Simulation summary

With binary-encounter-Bethe (BEB) theory on G0W0 levels//ωB97X-D3(BJ), we obtain for gaseous CNMe (name: methyl isocyanide) (remark: not checked against measurements) an ionization rate constant K_iz for Maxwellian electrons at T_e = 2 eV of 7.2e-17 m³/s, an ionization rate constant K_iz for Maxwellian electrons at T_e = 3 eV of 7.8e-16 m³/s, an ionization rate constant K_iz for Maxwellian electrons at T_e = 5 eV of 6.3e-15 m³/s and an ionization rate constant K_iz for Maxwellian electrons at T_e = 10 eV of 3.8e-14 m³/s.
With binary-encounter-Bethe (BEB) theory on G0W0 levels//ωB97X-D3(BJ), we obtain for gaseous GeH2(NHMe2) (name: (dimethylamine)dihydridogermanium) (remark: not checked against measurements) an ionization rate constant K_iz for Maxwellian electrons at T_e = 2 eV of 1.1e-15 m³/s, an ionization rate constant K_iz for Maxwellian electrons at T_e = 3 eV of 5.9e-15 m³/s, an ionization rate constant K_iz for Maxwellian electrons at T_e = 5 eV of 2.8e-14 m³/s and an ionization rate constant K_iz for Maxwellian electrons at T_e = 10 eV of 1.2e-13 m³/s.
Calculations on gaseous Si(allyl)Me3 (name: (allyl)trimethylsilane) with binary-encounter-Bethe (BEB) theory on G0W0 levels//ωB97X-D3(BJ) (remark: not checked against measurements) yield an ionization rate constant K_iz for Maxwellian electrons at T_e = 2 eV of 5e-16 m³/s, an ionization rate constant K_iz for Maxwellian electrons at T_e = 3 eV of 4.2e-15 m³/s, an ionization rate constant K_iz for Maxwellian electrons at T_e = 5 eV of 2.9e-14 m³/s and an ionization rate constant K_iz for Maxwellian electrons at T_e = 10 eV of 1.5e-13 m³/s.
Calculations on gaseous PO2F (name: fluorodioxophosphorus) with binary-encounter-Bethe (BEB) theory on G0W0 levels//ωB97X-D3(BJ) (remark: not checked against measurements) yield an ionization rate constant K_iz for Maxwellian electrons at T_e = 2 eV of 2.7e-17 m³/s, an ionization rate constant K_iz for Maxwellian electrons at T_e = 3 eV of 4e-16 m³/s, an ionization rate constant K_iz for Maxwellian electrons at T_e = 5 eV of 4e-15 m³/s and an ionization rate constant K_iz for Maxwellian electrons at T_e = 10 eV of 3e-14 m³/s.
With binary-encounter-Bethe (BEB) theory on G0W0 levels//ωB97X-D3(BJ), we obtain for gaseous MoOF4 (name: tetrafluorooxomolybdenum) (remark: not checked against measurements) an ionization rate constant K_iz for Maxwellian electrons at T_e = 2 eV of 2.4e-17 m³/s, an ionization rate constant K_iz for Maxwellian electrons at T_e = 3 eV of 4.3e-16 m³/s, an ionization rate constant K_iz for Maxwellian electrons at T_e = 5 eV of 5.1e-15 m³/s and an ionization rate constant K_iz for Maxwellian electrons at T_e = 10 eV of 4.1e-14 m³/s.
With binary-encounter-Bethe (BEB) theory on G0W0 levels//ωB97X-D3(BJ), we obtain for gaseous NiCl2(cod) (name: dichloro(1,5-cyclooctadiene)nickel) (remark: not checked against measurements) an ionization rate constant K_iz for Maxwellian electrons at T_e = 2 eV of 7.2e-16 m³/s, an ionization rate constant K_iz for Maxwellian electrons at T_e = 3 eV of 5.9e-15 m³/s, an ionization rate constant K_iz for Maxwellian electrons at T_e = 5 eV of 3.9e-14 m³/s and an ionization rate constant K_iz for Maxwellian electrons at T_e = 10 eV of 2e-13 m³/s.
Calculations on gaseous RhF5 (name: rhodium pentafluoride) with binary-encounter-Bethe (BEB) theory on G0W0 levels//ωB97X-D3(BJ) (remark: not checked against measurements) yield an ionization rate constant K_iz for Maxwellian electrons at T_e = 2 eV of 3e-17 m³/s, an ionization rate constant K_iz for Maxwellian electrons at T_e = 3 eV of 5e-16 m³/s, an ionization rate constant K_iz for Maxwellian electrons at T_e = 5 eV of 5.6e-15 m³/s and an ionization rate constant K_iz for Maxwellian electrons at T_e = 10 eV of 4.4e-14 m³/s.
Calculations on gaseous Rh(NMe2)2 (name: bis(dimethylamido)rhodium) with binary-encounter-Bethe (BEB) theory on G0W0 levels//ωB97X-D3(BJ) (remark: not checked against measurements) yield an ionization rate constant K_iz for Maxwellian electrons at T_e = 2 eV of 1.7e-15 m³/s, an ionization rate constant K_iz for Maxwellian electrons at T_e = 3 eV of 9.5e-15 m³/s, an ionization rate constant K_iz for Maxwellian electrons at T_e = 5 eV of 4.7e-14 m³/s and an ionization rate constant K_iz for Maxwellian electrons at T_e = 10 eV of 2e-13 m³/s.
Calculations on gaseous Rh(PF3)4 (name: tetrakis(trifluorophosphine)rhodium) with binary-encounter-Bethe (BEB) theory on G0W0 levels//ωB97X-D3(BJ) (remark: not checked against measurements) yield an ionization rate constant K_iz for Maxwellian electrons at T_e = 2 eV of 4.9e-16 m³/s, an ionization rate constant K_iz for Maxwellian electrons at T_e = 3 eV of 3.6e-15 m³/s, an ionization rate constant K_iz for Maxwellian electrons at T_e = 5 eV of 2.5e-14 m³/s and an ionization rate constant K_iz for Maxwellian electrons at T_e = 10 eV of 1.5e-13 m³/s.
Calculations on gaseous SeOF (name: fluorooxoselenium) with binary-encounter-Bethe (BEB) theory on G0W0 levels//ωB97X-D3(BJ) (remark: not checked against measurements) yield an ionization rate constant K_iz for Maxwellian electrons at T_e = 2 eV of 8.2e-17 m³/s, an ionization rate constant K_iz for Maxwellian electrons at T_e = 3 eV of 7.7e-16 m³/s, an ionization rate constant K_iz for Maxwellian electrons at T_e = 5 eV of 5.8e-15 m³/s and an ionization rate constant K_iz for Maxwellian electrons at T_e = 10 eV of 3.5e-14 m³/s.
With binary-encounter-Bethe (BEB) theory on G0W0 levels//ωB97X-D3(BJ), we obtain for gaseous CuCl(SMe2) (name: chloro(dimethyl sulfide)copper) (remark: not checked against measurements) an ionization rate constant K_iz for Maxwellian electrons at T_e = 2 eV of 4.9e-16 m³/s, an ionization rate constant K_iz for Maxwellian electrons at T_e = 3 eV of 3.5e-15 m³/s, an ionization rate constant K_iz for Maxwellian electrons at T_e = 5 eV of 2.1e-14 m³/s and an ionization rate constant K_iz for Maxwellian electrons at T_e = 10 eV of 1.1e-13 m³/s.
Calculations on gaseous MgH(NiPr2) (name: (diisopropylamido)hydridomagnesium) with binary-encounter-Bethe (BEB) theory on G0W0 levels//ωB97X-D3(BJ) (remark: not checked against measurements) yield an ionization rate constant K_iz for Maxwellian electrons at T_e = 2 eV of 9.4e-16 m³/s, an ionization rate constant K_iz for Maxwellian electrons at T_e = 3 eV of 6.2e-15 m³/s, an ionization rate constant K_iz for Maxwellian electrons at T_e = 5 eV of 3.6e-14 m³/s and an ionization rate constant K_iz for Maxwellian electrons at T_e = 10 eV of 1.8e-13 m³/s.
With binary-encounter-Bethe (BEB) theory on G0W0 levels//ωB97X-D3(BJ), we obtain for gaseous Ge(OEt)4 (name: tetraethoxygermane) (remark: not checked against measurements) an ionization rate constant K_iz for Maxwellian electrons at T_e = 2 eV of 5.1e-16 m³/s, an ionization rate constant K_iz for Maxwellian electrons at T_e = 3 eV of 4.9e-15 m³/s, an ionization rate constant K_iz for Maxwellian electrons at T_e = 5 eV of 3.7e-14 m³/s and an ionization rate constant K_iz for Maxwellian electrons at T_e = 10 eV of 2.1e-13 m³/s.
With binary-encounter-Bethe (BEB) theory on G0W0 levels//ωB97X-D3(BJ), we obtain for gaseous AlMe2(NH3) (name: amminedimethylaluminium) (remark: not checked against measurements) an ionization rate constant K_iz for Maxwellian electrons at T_e = 2 eV of 1.7e-15 m³/s, an ionization rate constant K_iz for Maxwellian electrons at T_e = 3 eV of 7.6e-15 m³/s, an ionization rate constant K_iz for Maxwellian electrons at T_e = 5 eV of 3.2e-14 m³/s and an ionization rate constant K_iz for Maxwellian electrons at T_e = 10 eV of 1.3e-13 m³/s.
With binary-encounter-Bethe (BEB) theory on G0W0 levels//ωB97X-D3(BJ), we obtain for gaseous GaF3(NHMe2) (name: (dimethylamine)trifluorogallium) (remark: not checked against measurements) an ionization rate constant K_iz for Maxwellian electrons at T_e = 2 eV of 7.1e-17 m³/s, an ionization rate constant K_iz for Maxwellian electrons at T_e = 3 eV of 1e-15 m³/s, an ionization rate constant K_iz for Maxwellian electrons at T_e = 5 eV of 9.8e-15 m³/s and an ionization rate constant K_iz for Maxwellian electrons at T_e = 10 eV of 6.9e-14 m³/s.
Calculations on gaseous Ba(OH)2 (name: dihydroxobarium) with binary-encounter-Bethe (BEB) theory on G0W0 levels//ωB97X-D3(BJ) (remark: not checked against measurements; too low, as an outer core shell is left out) yield an ionization rate constant K_iz for Maxwellian electrons at T_e = 2 eV of 5.9e-16 m³/s, an ionization rate constant K_iz for Maxwellian electrons at T_e = 3 eV of 3.7e-15 m³/s, an ionization rate constant K_iz for Maxwellian electrons at T_e = 5 eV of 1.9e-14 m³/s and an ionization rate constant K_iz for Maxwellian electrons at T_e = 10 eV of 7.8e-14 m³/s.
Calculations on gaseous IrCl(CO) (name: carbonylchloroiridium) with binary-encounter-Bethe (BEB) theory on G0W0 levels//ωB97X-D3(BJ) (remark: not checked against measurements) yield an ionization rate constant K_iz for Maxwellian electrons at T_e = 2 eV of 3.9e-16 m³/s, an ionization rate constant K_iz for Maxwellian electrons at T_e = 3 eV of 3.1e-15 m³/s, an ionization rate constant K_iz for Maxwellian electrons at T_e = 5 eV of 1.9e-14 m³/s and an ionization rate constant K_iz for Maxwellian electrons at T_e = 10 eV of 9.4e-14 m³/s.
Calculations on gaseous C2F2 (name: difluoroacetylene) with binary-encounter-Bethe (BEB) theory on G0W0 levels//ωB97X-D3(BJ) (remark: not checked against measurements) yield an ionization rate constant K_iz for Maxwellian electrons at T_e = 2 eV of 7.1e-17 m³/s, an ionization rate constant K_iz for Maxwellian electrons at T_e = 3 eV of 6.6e-16 m³/s, an ionization rate constant K_iz for Maxwellian electrons at T_e = 5 eV of 4.9e-15 m³/s and an ionization rate constant K_iz for Maxwellian electrons at T_e = 10 eV of 3e-14 m³/s.
Calculations on gaseous TiCl3(NH2) (name: amidotrichlorotitanium) with binary-encounter-Bethe (BEB) theory on G0W0 levels//ωB97X-D3(BJ) (remark: not checked against measurements) yield an ionization rate constant K_iz for Maxwellian electrons at T_e = 2 eV of 3e-16 m³/s, an ionization rate constant K_iz for Maxwellian electrons at T_e = 3 eV of 2.9e-15 m³/s, an ionization rate constant K_iz for Maxwellian electrons at T_e = 5 eV of 2.1e-14 m³/s and an ionization rate constant K_iz for Maxwellian electrons at T_e = 10 eV of 1.1e-13 m³/s.
Calculations on gaseous Ni(OH)(dmamp) (name: (1-dimethylamino-2-methyl-2-propoxo)(hydroxo)nickel) with binary-encounter-Bethe (BEB) theory on G0W0 levels//ωB97X-D3(BJ) (remark: not checked against measurements) yield an ionization rate constant K_iz for Maxwellian electrons at T_e = 2 eV of 5.5e-16 m³/s, an ionization rate constant K_iz for Maxwellian electrons at T_e = 3 eV of 4.5e-15 m³/s, an ionization rate constant K_iz for Maxwellian electrons at T_e = 5 eV of 3e-14 m³/s and an ionization rate constant K_iz for Maxwellian electrons at T_e = 10 eV of 1.6e-13 m³/s.
With binary-encounter-Bethe (BEB) theory on Hartree-Fock orbitals with an ωB97M-V threshold, we obtain for gaseous CrO2(OiPr)2 (name: diisopropoxodioxochromium) (remark: not checked against measurements; its ionization threshold is unsure) an ionization rate constant K_iz for Maxwellian electrons at T_e = 2 eV of 1.9e-16 m³/s, an ionization rate constant K_iz for Maxwellian electrons at T_e = 3 eV of 2.1e-15 m³/s, an ionization rate constant K_iz for Maxwellian electrons at T_e = 5 eV of 1.8e-14 m³/s and an ionization rate constant K_iz for Maxwellian electrons at T_e = 10 eV of 1.2e-13 m³/s.
Calculations on gaseous ReO2Cl3 (name: trichlorodioxorhenium) with binary-encounter-Bethe (BEB) theory on G0W0 levels//ωB97X-D3(BJ) (remark: not checked against measurements) yield an ionization rate constant K_iz for Maxwellian electrons at T_e = 2 eV of 2.4e-16 m³/s, an ionization rate constant K_iz for Maxwellian electrons at T_e = 3 eV of 2.5e-15 m³/s, an ionization rate constant K_iz for Maxwellian electrons at T_e = 5 eV of 1.9e-14 m³/s and an ionization rate constant K_iz for Maxwellian electrons at T_e = 10 eV of 1.1e-13 m³/s.
With binary-encounter-Bethe (BEB) theory on Hartree-Fock orbitals with an ωB97M-V threshold, we obtain for gaseous RhCl(OH) (name: chloro(hydroxo)rhodium) (remark: not checked against measurements) an ionization rate constant K_iz for Maxwellian electrons at T_e = 2 eV of 1.6e-16 m³/s and an ionization rate constant K_iz for Maxwellian electrons at T_e = 3 eV of 1.6e-15 m³/s.
Calculations on gaseous NbFCl4 (name: tetrachlorofluoroniobium) with binary-encounter-Bethe (BEB) theory on G0W0 levels//ωB97X-D3(BJ) (remark: not checked against measurements) yield an ionization rate constant K_iz for Maxwellian electrons at T_e = 2 eV of 2.4e-16 m³/s, an ionization rate constant K_iz for Maxwellian electrons at T_e = 3 eV of 2.7e-15 m³/s, an ionization rate constant K_iz for Maxwellian electrons at T_e = 5 eV of 2.1e-14 m³/s and an ionization rate constant K_iz for Maxwellian electrons at T_e = 10 eV of 1.2e-13 m³/s.
With binary-encounter-Bethe (BEB) theory on G0W0 levels//ωB97X-D3(BJ), we obtain for gaseous AsH2(NEtMe) (name: (ethylmethylamino)arsine) (remark: not checked against measurements) an ionization rate constant K_iz for Maxwellian electrons at T_e = 2 eV of 5.3e-16 m³/s, an ionization rate constant K_iz for Maxwellian electrons at T_e = 3 eV of 3.9e-15 m³/s, an ionization rate constant K_iz for Maxwellian electrons at T_e = 5 eV of 2.4e-14 m³/s and an ionization rate constant K_iz for Maxwellian electrons at T_e = 10 eV of 1.2e-13 m³/s.
With binary-encounter-Bethe (BEB) theory on G0W0 levels//ωB97X-D3(BJ), we obtain for gaseous GaHBr2 (name: dibromohydridogallium) (remark: not checked against measurements) an ionization rate constant K_iz for Maxwellian electrons at T_e = 2 eV of 3.4e-16 m³/s, an ionization rate constant K_iz for Maxwellian electrons at T_e = 3 eV of 2.9e-15 m³/s, an ionization rate constant K_iz for Maxwellian electrons at T_e = 5 eV of 1.9e-14 m³/s and an ionization rate constant K_iz for Maxwellian electrons at T_e = 10 eV of 9.2e-14 m³/s.
With binary-encounter-Bethe (BEB) theory on Hartree-Fock orbitals with an ωB97M-V threshold, we obtain for gaseous Zr(OMe)3(OSiMe3) (name: trimethoxo(trimethylsiloxo)zirconium) (remark: not checked against measurements) an ionization rate constant K_iz for Maxwellian electrons at T_e = 2 eV of 4.9e-16 m³/s, an ionization rate constant K_iz for Maxwellian electrons at T_e = 3 eV of 4.4e-15 m³/s, an ionization rate constant K_iz for Maxwellian electrons at T_e = 5 eV of 3.2e-14 m³/s and an ionization rate constant K_iz for Maxwellian electrons at T_e = 10 eV of 1.8e-13 m³/s.
Calculations on gaseous Ir(OH)2 (name: dihydroxoiridium) with binary-encounter-Bethe (BEB) theory on G0W0 levels//ωB97X-D3(BJ) (remark: not checked against measurements; a ground state's spin is unsure; spin-contaminated) yield an ionization rate constant K_iz for Maxwellian electrons at T_e = 2 eV of 4.8e-16 m³/s, an ionization rate constant K_iz for Maxwellian electrons at T_e = 3 eV of 3.3e-15 m³/s, an ionization rate constant K_iz for Maxwellian electrons at T_e = 5 eV of 1.8e-14 m³/s and an ionization rate constant K_iz for Maxwellian electrons at T_e = 10 eV of 8.3e-14 m³/s.
Calculations on gaseous WF5(OSiMe3) (name: pentafluoro(trimethylsiloxo)tungsten) with binary-encounter-Bethe (BEB) theory on G0W0 levels//ωB97X-D3(BJ) (remark: not checked against measurements) yield an ionization rate constant K_iz for Maxwellian electrons at T_e = 2 eV of 1.5e-16 m³/s, an ionization rate constant K_iz for Maxwellian electrons at T_e = 3 eV of 1.9e-15 m³/s, an ionization rate constant K_iz for Maxwellian electrons at T_e = 5 eV of 1.8e-14 m³/s and an ionization rate constant K_iz for Maxwellian electrons at T_e = 10 eV of 1.2e-13 m³/s.
With binary-encounter-Bethe (BEB) theory on G0W0 levels//ωB97X-D3(BJ), we obtain for gaseous LaCp2H (name: bis(cyclopentadienyl)hydridolanthanum) (remark: not checked against measurements) an ionization rate constant K_iz for Maxwellian electrons at T_e = 2 eV of 2e-15 m³/s, an ionization rate constant K_iz for Maxwellian electrons at T_e = 3 eV of 1.2e-14 m³/s, an ionization rate constant K_iz for Maxwellian electrons at T_e = 5 eV of 5.9e-14 m³/s and an ionization rate constant K_iz for Maxwellian electrons at T_e = 10 eV of 2.5e-13 m³/s.
With binary-encounter-Bethe (BEB) theory on G0W0 levels//ωB97X-D3(BJ), we obtain for gaseous SnMeF2 (name: difluoro(methyl)tin) (remark: not checked against measurements) an ionization rate constant K_iz for Maxwellian electrons at T_e = 2 eV of 1.3e-16 m³/s, an ionization rate constant K_iz for Maxwellian electrons at T_e = 3 eV of 1.2e-15 m³/s, an ionization rate constant K_iz for Maxwellian electrons at T_e = 5 eV of 9e-15 m³/s and an ionization rate constant K_iz for Maxwellian electrons at T_e = 10 eV of 5.3e-14 m³/s.
With binary-encounter-Bethe (BEB) theory on G0W0 levels//ωB97X-D3(BJ), we obtain for gaseous GeCl3(Me-amd) (name: trichloro(N,N'-dimethylacetamidinato)germane) (remark: not checked against measurements) an ionization rate constant K_iz for Maxwellian electrons at T_e = 2 eV of 6.7e-16 m³/s, an ionization rate constant K_iz for Maxwellian electrons at T_e = 3 eV of 5.7e-15 m³/s, an ionization rate constant K_iz for Maxwellian electrons at T_e = 5 eV of 3.8e-14 m³/s and an ionization rate constant K_iz for Maxwellian electrons at T_e = 10 eV of 2e-13 m³/s.